DFT results

1. NbCl$_{5}$ adsorbed on the fluorinated α-Al$_{2}$O$_{3}$(0001) surface with a bridging F density of 15.3 nm⁻², undissociated, 0.73 molecules/nm²: r2SCAN+rVV10 shortest nonbonded distance from adsorbate Nb to surface F 3.64 Å, largest change in Nb-Cl bond length on adsorption -0.036 Å